Calculated properties

With DFT (r2SCAN), we obtain for Rh_Zn in zinc-blende ZnSe [F-43m] a distance from the Rh atom to its nearest neighbour, Se (charge -1) of 2.48 Å and a displacement of the Rh atom from the lattice site (charge -1) of 0.28 Å.